Calculated properties

PET-OMat-S (machine-learned potential) run on Ta2WNb3C3N3 (P31m), neutral Ta vacancy, 36-atom cell, from the pure elements finished: formation energy E_f = 2.95 eV
PET-MAD-S 1.6+D3(BJ) (machine-learned potential) run on AlGaH6 (Imma, #74), v_H[0] center (next to 2 Ga), 32-atom cell, from the pure elements finished: formation energy E_f = 0.17 eV
MACE-MPA-0 (machine-learned potential) run on CdZn4O5 (Cm, #8), v_O[0] center (site 4 of 5), 30-atom cell, from the pure elements finished: formation energy E_f = 4.32 eV
vdW-DF-cx run on HfZrS4 (P-3m1, #164), v_S[0] center (next to 3 Hf), under +1.5% of biaxial strain in the (0001) plane, 24-atom cell, from the pure elements finished: formation energy E_f = 4.62 eV